We ran r2SCAN on Y3Ni4Zn2 in C2/m and found that its field gradient Vzz (Zn) is 7.96 ×10²¹ V/m², its field gradient's asymmetry (Zn) is 0.23, its quadrupole coupling size (Zn) is 23.5 MHz and its highest NQR line (Zn) is 6.97 MHz.
We ran r2SCAN on Mo4InAlC2 in P-6m2 and found that its field gradient Vzz (In) is -20.3 ×10²¹ V/m², its field gradient's asymmetry (In) is 0.00, its quadrupole coupling size (In) is 379 MHz, its highest NQR line (In) is 63.1 MHz, its field gradient Vzz (Al) is -3.96 ×10²¹ V/m² and its field gradient's asymmetry (Al) is 0.00.
When monoclinic Bi$_5$O$_7$F in C2/m is calculated with r2SCAN+rVV10, the field gradient Vzz (F) is 2.14 ×10²¹ V/m² and the field gradient's asymmetry (F) is 0.25.
We ran r2SCAN on triclinic Mn$_2$Al$_{13}$ in P$\bar{1}$ and found that its field gradient Vzz (Mn) is -1.07 ×10²¹ V/m², its field gradient's asymmetry (Mn) is 0.71, its quadrupole coupling size (Mn) is 8.56 MHz and its highest NQR line (Mn) is 2.38 MHz.
When tetragonal Ba$_3$BN$_3$ in P4/mmm is calculated with r2SCAN, the field gradient Vzz (B) is -3.44 ×10²¹ V/m², the field gradient's asymmetry (B) is 0.00, the quadrupole coupling size (B) is 3.37 MHz and the highest NQR line (B) is 1.69 MHz.
We ran r2SCAN on Zr2Ti3Ni4 in P21/c and found that its field gradient Vzz (Zr) is -2.16 ×10²¹ V/m², its field gradient's asymmetry (Zr) is 0.51, its quadrupole coupling size (Zr) is 9.17 MHz and its highest NQR line (Zr) is 2.63 MHz.
When hexagonal Zr$_{10}$Zn$_3$Bi$_3$ in P$\bar{6}$2m is calculated with r2SCAN, the field gradient Vzz (Zn) is 3.33 ×10²¹ V/m², the field gradient's asymmetry (Zn) is 0.48, the quadrupole coupling size (Zn) is 9.82 MHz, the highest NQR line (Zn) is 2.83 MHz, the field gradient Vzz (Bi) is 22.6 ×10²¹ V/m² and the field gradient's asymmetry (Bi) is 0.69.
We ran r2SCAN on orthorhombic MnTh$_2$N$_3$ in Immm and found that its field gradient Vzz (Mn) is -3.31 ×10²¹ V/m², its field gradient's asymmetry (Mn) is 0.49, its quadrupole coupling size (Mn) is 26.4 MHz, its highest NQR line (Mn) is 7.59 MHz, its field gradient Vzz (Th) is 6.67 ×10²¹ V/m² and its field gradient's asymmetry (Th) is 0.71.